r2SCAN meta-GGA predicts that Sr₂TiVO₆ [P4/mmm] ([100], [001] shear strain component = +1.5%) has a mean NN distance of 2.091 angstrom, a shortest Sr–neighbor distance in the first coordination shell of 2.719 angstrom and a maximum distance from Sr to its first-shell neighbors of 2.773 angstrom.